First-principles data

formula, symmetry, functional, result
ZrRhAs, F-43m, r²SCAN with spin-orbit coupling, split-off energy of the valence edge in r2SCAN 0.165 eV; spin splitting at the valence edge in r2SCAN 1 meV; spin splitting at the conduction edge in r2SCAN 0.000 meV; valley splitting of the valence edge in r2SCAN 0.000 meV
NiCu4Si2S7, P1, r²SCAN, density 4.05 g/cm³; energy above competing phases 4 meV/atom; cohesive energy 4.14 eV/atom
TlMgCl3 (thallium magnesium trichloride), Pm-3m, r²SCAN+rVV10, density 4.61 g/cm³; energy above competing phases 13 meV/atom; cohesive energy 3.46 eV/atom
Fe2NiLi2O5, Cmcm, r²SCAN+U, volume 8.9 Å³/atom